r2SCAN with hybrid band edges gives a Si₀.₉Sr₀.₁O₁.₉/GaN stack (remark: a learned potential made the glass; this method failed a lab check: barrier for electrons) a CBO (Si₀.₉Sr₀.₁O₁.₉ minus GaN) of 4.00 eV.